DFT results

h-BN, C_B-v_B, at the measured lattice, charge 0, Cs symmetry, atom: the defect's C, with 3 N as neighbours / r²SCAN / single-atom (Einstein) wavenumber (stiffest axis, with all other atoms held): 1246 cm-1 / single-atom (Einstein) wavenumber (middle axis, with all other atoms held): 1082 cm-1 / single-atom (Einstein) wavenumber (softest axis, with all other atoms held): 681 cm-1
wurtzite AlN (P63mc), Ti on Al's site next to interstitial H, charge -2, spin 1, about Cs symmetry, nucleus: Ti with 1 H at 1.76 Å and 4 N at 2.11 to 2.19 Å, part of the defect and with the most spin / HSE (remark: not checked against measurements) / quadrupole coupling eQVzz/h of ⁴⁷Ti: -35.7 MHz / field-gradient asymmetry η: 0.36